DFT results

Crystal & Space group & Case & Functional & Isotropic ¹⁷O hyperfine coupling a [MHz] & Axial ¹⁷O hyperfine coupling b (A∥ = a + 2b) [MHz] & Quadrupole coupling eQVzz/h of ¹⁷O [MHz] & Net spin on the atom (in its Voronoi cell) [electrons] \\
\hline
MgO & Fm-3m & vanadium (V, which isn't a vacancy) on Mg's site, charge +2, spin 1/2, about D4h symmetry, nucleus: O with 1 V at 1.99 Å and 5 Mg at 2.13 to 2.27 Å, 1.99 Å from the atom with the most spin, mean of 4 alike & PBEsol on HSE06 geometries & 1.32 & -5.71 & -1.83 & 0.027 \\
rutile GeO2 & P42/mnm & F on O's site next to a vacancy of O, charge 0, spin 1/2, about C2v symmetry, nucleus: O with 3 Ge at 1.87 to 1.92 Å, 4.44 Å from the atom with the most spin, mean of 2 alike & PBEsol on HSE06 geometries & -4.91 & -0.62 & 7.69 & 0.004 \\